{"compound": "Nb2PtSi2", "space_group": "C2/m", "system": "Au substituting for Pt, 1 in 6", "method": "r²SCAN+rVV10", "remark": "doubtful: it includes the strain energy of another functional's geometry", "substitution energy E_sub [eV]": 1.74}
{"compound": "HfSn3O8", "space_group": "Cm", "system": "neutral O vacancy (site 6 of 8), 36-atom cell, from the pure elements", "method": "r²SCAN", "formation enthalpy [eV]": 4.38}
{"compound": "IrPd₅", "space_group": "P6̄m2", "method": "PBEsol", "remark": "without LO-TO splitting", "highest Γ-point phonon frequency [cm^-1]": 221}
{"compound": "Cd₈SeTe₇", "space_group": "Pmm2", "method": "LDA", "hole conductivity effective mass (directional harmonic mean) [m₀]": 0.103}